First-principles data

| crystal | symmetry | case | theory | remark | result |
|---|---|---|---|---|---|
| interfacial Mg in the Rh(111)/Si3N4(0001) coincidence interface (beta polymorph of Si3N4) | - | one impurity atom per 1.56 nm², near-coincidence match of 25:3 surface cells, in-plane rotation 30°, misfit accommodated by straining Si3N4 2% and 2% | r2SCAN | not checked against measurements; an idealized interface, with no sites tried inside the Si3N4; the host has moments that may be an artifact; the fracture surfaces are metastable | free-surface segregation energy of a solute from a substitutional site in bulk Rh to the Rh fracture surface (negative if bound) -0.73 eV |
| an As dangling bond (backed by two Ga) near the interface of Al2O3 on As-terminated GaAs(001) | - | 0.7 Å into the GaAs from interface 1, the upper As-terminated (001) face of GaAs against Al2O3, total charge 0, reaction: As-H + H′2 → As-H′ + HH′ | r2SCAN | one path at one site in one model; an end point may not be fully relaxed; the path dips below its end; not checked against measurements | energy of the final state with respect to the neutral passivated site alone and a free H2 molecule 0.32 eV |
| amorphous gallium-zinc oxide (2:1 Ga:Zn) | - | O atom (neighbours Ga at 1.81 Å (which has 4 O), Zn at 1.93 Å (4 O), Zn at 2.01 Å (4 O)), pristine, quenched model 4, 1 eV broadening, energies calibrated against the measured ZnO peak | LAK with a full core hole on r2SCAN geometries | not checked against measurements; a learned potential made the glass | cross section at the 1st of 2 maxima in the O K-edge NEXAFS spectrum 0.94 Mb; σ_peak (O K-edge, 2nd of 2 peaks) 0.91 Mb |
| clean GaSb(110) | - | neutral Al atom on Ga's site, 1.58 nm² cell | HSE06-D3(BJ)//r2SCAN+rVV10 | r2SCAN+rVV10 missed its lab check | ΔE_seg(L6→L1, the top layer), negative for favourable segregation 0.17 eV; segregation energy from the sixth atomic layer to the second atomic layer, negative if favourable -0.04 eV; 6th-to-3rd-layer segregation energy, negative when segregation is favoured 0.00 eV; layer-6-to-layer-4 segregation energy, negative values favour segregation 0.00 eV |
| O adsorbed on clean Nb(110), coverage 26.1 nm⁻² | - | reaction O(g) → O(surface), surface area of 0.92 nm² per cell | RPBE//r2SCAN+rVV10 | r2SCAN+rVV10 missed its lab check; a rebuilt layer, which a real surface needn't reach | mean ΔE_rxn from zero up to this coverage -6.68 eV |
| hydroxylated h-La2O3(0001) with 10.0 OH nm⁻² | - | O atom (bonded to C; accepting 3 H bonds from O) of intact adsorbed hexafluoroacetylacetone (enol), surface coverage 0.83 nm⁻² | r2SCAN ΔSCF on r2SCAN+rVV10 geometries | its lab check passed, but had no case like this; one of several forms of this termination; the surface is metastable, as it has a lower form; the substrate's O line converged slowly; a bond of the surface opens | initial-state contribution to the O 1s core-level shift relative to the substrate peak 1.30 eV |
| HCOOH* → HCO* + OH* on Mo(321) precovered with 10.8 F atoms/nm² | - | in-plane cell area 1.11 nm² | RPBE//rev-vdW-DF2 | - | transition-state destabilisation relative to the clean surface, both energies referenced to the gas (positive = less stable) 1.80 eV |
| beta-gallium oxide | C2/m | pair made of Zn substituting for Ga and Al substituting for Ga, charge 0, spin 1/2, on the Ga site with 4 O at a mean 1.84 Å and the Ga site with 6 O at a mean 2.00 Å, about C1 symmetry, nucleus: Al with 6 O at 1.87 to 1.99 Å, part of the defect, 1.96 Å from the atom with the most spin | DD-PBE0 on HSE06 geometries | the isotropic part lacks core polarization | a_iso(²⁷Al) -16.8 MHz; ²⁷Al dipolar hyperfine coupling b (A∥ = a_iso + 2b) 1.03 MHz |
| amorphous As2Se3 | - | reaction As-Se + HF → As-F + H-Se of one molecule with one As-Se bond, at the bond with the lowest transition state found | r2SCAN on r2SCAN+rVV10 geometries | barely checked against measurements; a learned potential made the glass; probably about 0.2 eV too low, to judge by coupled cluster on molecules | activation energy relative to the molecule's lowest-energy state next to the bond 0.82 eV |
| ditungsten carbide (W2C) | P-31m | vacancy-mediated migration of Y, W-site substitutional–vacancy pair, vacancy also on the W site | r2SCAN | this method missed its lab check | activation energy for diffusion with a frozen-in vacancy concentration 2.84 eV |
| W(110)/m-HfO2(010)/W(110) stack with 5.6 extra O atoms per nm² | - | W atom (bonded to 2 O at 1.96 to 2.19 Å and 8 W at 2.71 to 3.31 Å; bonded to the added O; in the electrode's outer plane) at interstitial O (1.3 Å outside the electrode's outer plane) in a stack | r2SCAN ΔSCF | atoms' shifts narrowly missed their lab check; one small model of the interface | change in the same atom's W 4f binding energy on introducing the defect 0.37 eV |
| alpha-quartz silica | P3_221 | pair made of N substituting for O and Al substituting for Si, lowest-energy configuration for each charge state | HSE06 | the pair may not be bound; not checked against measurements | ΔV_rel (q = -1, EF = EV) 12.9 Å3; relaxation volume in charge state -1 with the Fermi level at the conduction band minimum -3.9 Å3 |
| short-circuited Ir(110)/Hf0.5Zr0.5O2(100)/Ir(110) capacitor with a tetragonal (P42/nmc) film | - | 8 cation planes thick, ordered alloy, clamped to the polar phase's lattice, pseudocubic indices, fourfold axis in the plane along the polar phase's long axis, fcc Ir strained to fit the film, abrupt single-domain model | HSE06 band edges on the r2SCAN+rVV10 line-up | this method missed its lab check | mean of the top- and bottom-electrode barrier heights for electrons 2.44 eV; valence band offset to the electrode Fermi level, averaged over both interfaces 3.55 eV |
| gaseous Ti(SH)4 | - | name: tetrakis(sulfanyl)titanium | G0W0@ωB97X-D3(BJ)//ωB97X-D3(BJ) | not checked against measurements | binding energy of occupied level 7 counted down from the HOMO, degenerate levels counted once 22.1 eV; binding energy of occupied level 8 counted down from the HOMO, degenerate levels counted once 22.6 eV |
| H/Si0.5Ge0.5(100)-(2×1) with two H per dimer, one on each atom | - | Ti atom (in Cl3Ti; bonded to 3 Cl, and to Si of the surface) of the adsorbed product of the step Si-H* + TiCl4 → Si-TiCl3* + HCl, surface coverage 0.82 nm⁻² | r2SCAN ΔSCF on r2SCAN+rVV10 geometries | not checked against measurements; one random arrangement of the alloy; the product may have lower forms; less sure for a transition metal in a compound | Ti 2p3/2 initial-state shift vs. Ti bound to 4 Cl in TiCl4(g) -1.16 eV |
| surface reaction CH3CH2CH2(a) → CH3CH2CH(a) + H(a) over Mo5Si3(110) | - | - | non-spin-polarized r2SCAN+rVV10//rev-vdW-DF2 in VASP | the same calculation in rev-vdW-DF2 missed its lab check; these minima needn't be the lowest | forward reaction barrier relative to the local minimum directly before the TS 0.845 eV; Ea,rev from the local minimum directly following the TS 0.062 eV |
| the aqueous oxidation of the Si-C bond of Si(OSiH3)(OH)2-CH3 (a cluster model of a low-k organosilicate) by peracetic acid | - | 3 further explicit waters, etchant at 1 mol/L, multistep oxidation | PBE0-D3(BJ)/SMD//B3LYP-D4 | this method missed its lab check; the change with temperature is unreliable; B3LYP-D4 and ωB97M-V disagree, so the saddle may be misplaced | common logarithm of the transition-state theory (TST) rate per bond per second in 1 molar etchant at 80 °C -9.2 |
| hydroxylated α-Al2O3(0001), with 15.3 bridging OH per nm², after adsorbing 2.9 HCl per nm² | - | removal of one surface atom as AlCl3(g), 1.37 nm² cell | r2SCAN+rVV10 | not checked against measurements; an upper bound | ΔE_rem (minimum over sites found, any ligands supplied by the surface) 4.10 eV |
| gas-phase ligand exchange Sc(Me-amd)Cp2 + AlCl3 → ScCp2Cl + Al(Me-amd)Cl2 | - | Me-amd: N,N'-dimethylacetamidinate | ωB97X-D3(BJ) | - | entropy of reaction at 298 K and 1 bar 9.3 J/(mol K); ΔZPVE from reactants to products 3.9 kJ/mol |
| AlN (10-10) facet with one Al–NH2 bond per top Al and one N–H bond per top N | - | reaction N-AlH2(NEtMe2)* + NH3 → N-AlH(NH2)(NEtMe2)* + H2 (co-reactant's ligand exchange; following N-H* + AlH3(NEtMe2) → N-AlH2(NEtMe2)* + H2; the grafted Al is bonded to one N and two NH2 of the surface), in-plane supercell area of 0.93 nm² | HSE06-D3(BJ)//r2SCAN+rVV10 | r2SCAN+rVV10 missed its lab check on barriers; a ligand had already left the adsorbed group, unlike in the equation; the reference surface relaxed to a lower form; the starting fragment isn't quite the equation's | E_act (adsorbed reactants → TS) 0.64 eV; energy of the transition state with respect to the infinitely separated reactants 0.28 eV; reverse barrier from the adsorbed products 0.95 eV; overall kinetic barrier (largest E_later − E_earlier over all pairs of states, counting desorption) 0.64 eV |
| wet-etch step in which HF and H3O⁺ cleave the Si-O bond of Si(CH2CH2CF3)(OH)2-OSiH3, a cluster representing a low-κ film or a silane monolayer, in aqueous solution | - | reactants plus 3 explicit H2O, preformed etchant complex conc. 1 M, associative mechanism | LC-ωPBE-D3(BJ)/SMD//B3LYP-D4 | this method missed its lab check; the change with temperature is unreliable | log10 k (Eyring, per bond, k in s⁻¹, 80 °C, 1 M preassociated etchant) -0.3 |
| amorphous indium-zinc oxide (1:5 In:Zn) | - | In atom (bonded to 6 O; 3.59 Å from the defect) at an O vacancy holding two H (charge +2; as one H on metal and a hydroxyl; the missing O was bonded to 4 Zn; nearest metals Zn at 1.7 Å, Zn at 2.0 Å, Zn at 2.2 Å, Zn at 2.6 Å and In at 3.1 Å) | r2SCAN | not checked against measurements; a learned potential made the glass; includes a lasting rearrangement of the glass; without the cell's charged background, about 0.2 eV higher per unit of positive charge; with the core hole its sign may differ | In 1s binding energy shift without final-state effects, relative to the In average in the defect-free film -0.39 eV; ΔEB(In 1s, initial state) with respect to the same site in the defect-free cell -0.11 eV |
| a single Mg adatom at an A step (with a square microfacet) of Ti(0001) | - | - | transition-state theory on r2SCAN+rVV10 with PBEsol's prefactor | this method missed its lab check on barriers | rate constant k(25 °C) per path for hops along the step's lower edge 3.6e+09 s⁻¹; rate constant k(100 °C) per path for hops along the step's lower edge 1.4e+10 s⁻¹; rate constant k(250 °C) per path for hops along the step's lower edge 6.6e+10 s⁻¹ |
| a Si dangling bond (backed by three Si) near the interface of HfO2 on Si(001) | - | 0.6 Å into the Si from interface 1, the upper (001) face of Si against HfO2, total charge 0, reaction: Si• + HCl → Si-Cl + H | r2SCAN + harmonic transition-state theory | one path at one site in one model; the bonds that change differ from those named; the released atom ends up bonded, not free; more than one step, with one saddle converged; only H's modes are counted; no tunnelling; not checked against measurements | reverse-rate isotope ratio, H over D, at T = 125 °C 2.9; reverse-rate isotope ratio, H over D, at T = 400 °C 1.9 |
| the gas-phase silylation RhCl3 + SiHCl3 → Rh(SiCl3)Cl2 + HCl | - | - | transition-state theory with Eckart tunneling on ωB97M-V//ωB97X-D3(BJ) | not checked against measurements; a ground state's spin is unsure; overstated, as the saddle lies below the reactants | log10 of the high-pressure-limit rate constant (cm³ molecule⁻¹ s⁻¹) at 100 °C -9.6; log10 of the high-pressure-limit rate constant (cm³ molecule⁻¹ s⁻¹) at 200 °C -9.7; log10 of the high-pressure-limit rate constant (cm³ molecule⁻¹ s⁻¹) at 300 °C -10.1; log10 of the high-pressure-limit rate constant (cm³ molecule⁻¹ s⁻¹) at 400 °C -10.6 |
| (0001) face of beta-Si3N4 bearing 6.0 NH2 and 6.0 NH species per square nanometre | - | O atom (in a molecule with no bond to the surface; bonded to C and Hf; O-C 1.42 Å, O-Hf 1.91 Å) of intact adsorbed Hf(OtBu)4, surface coverage 0.67 nm⁻² | HSE06 ΔSCF on r2SCAN+rVV10 geometries | its lab check passed, but had no case like this | EB(O 1s) (adsorbate-free surface E_vac = 0, calibrated to one experimental line) 536.10 eV |
| C | Fd-3m | W on C's site, net spin 1 μB at charge -1 and 0 μB at charge -2, in a metastable form at charge -1 | DD-r2SCAN | from an extrapolated curve; such barriers missed their lab check, and real ones can be far lower | classical thermal barrier for electron capture from the 1D configuration-coordinate model, starting charge state -1 1.73 eV |
| Si dangling bond with one back bond each to Ge, O and Si near the SiO2/Si0.5Ge0.5(001) interface (Si0.5Ge0.5 strained to Si) | - | 0.7 Å into the Si0.5Ge0.5 from interface 2, total charge 0, reaction: Si• + HF → Si-F + H | RPBE | one path at one site in one model; the released atom ends up bonded, not free; an end point may not be fully relaxed; the path dips below its end; not checked against measurements | relative energy of the final state (zero: separated neutral dangling bond and HF gas molecule) -0.12 eV |
| OsAl | Pm-3m | free-standing 0.64 nm thick (110) film, 3 atomic layers, 300 K, current along [001] | PBEsol + non-self-consistent spin-orbit coupling on rescaled r2SCAN geometries | not checked against measurements | conductance per unit width in the ballistic limit (Fermi energy shifted by -0.2 eV) 7.76 G₀/nm; conductance per unit width in the ballistic limit (Fermi energy shifted by -0.1 eV) 8.45 G₀/nm; conductance per unit width in the ballistic limit (Fermi energy shifted by +0.1 eV) 8.44 G₀/nm; conductance per unit width in the ballistic limit (Fermi energy shifted by +0.2 eV) 7.53 G₀/nm |
| lone Cu adatom on biaxially stretched single-layer WS2 (3% tensile strain) | - | - | HSE06+D3(BJ)//r2SCAN+rVV10 | the same calculation in r2SCAN+rVV10 missed its lab check on metal adatoms | ΔE_ads from the free atom (negative = exothermic) -1.250 eV |
| migration of silicon in the plane of the coincidence interface between Ir(111) and the Ti-terminated (111) face of TiN | - | 16:13 coincidence cell, rotation angle 13.9°, TiN strained by 0.8% and 0.8% | RPBE | the same calculation in r2SCAN missed its lab check; an idealized interface; metastable, as the host can rebuild around the defect | migration energy of the substitutional silicon–iridium vacancy complex along [-101] 1.84 eV; migration energy of the substitutional silicon–iridium vacancy complex along [1-21] 1.84 eV |
| *H2O → *OH + *H on the Al/Ru-terminated RuAl(110) facet | - | - | rev-vdW-DF2 | this method missed its lab check | energy barrier for the surface reaction from the adsorbed initial state 0.54 eV; Ea,app (from the gas-phase reactant) 0.00 eV |